Simulation summary

interfacial Mo in the Ir(111)/N-TiN(111) coincidence interface (N-terminated TiN), one solute atom per 1.02 nm², matched at 16:13 surface cells, rotated by 13.9°, TiN strained by 0.8% and 0.8%
functional: r2SCAN
remark: not checked against measurements; an idealized interface, with no sites tried inside the TiN
lowest segregation energy, referenced to a substitutional site in bulk Ir (negative values favour segregation): -0.64 eV